Calculations on Pt on Mo's site in 2H-MoS2 (P63/mmc) with DD-RSH-CAM yield a classical barrier for nonradiative electron capture in the 0 charge state of 0.63 eV and a PL peak position for radiative electron capture by the 0 charge state of 0.61 eV.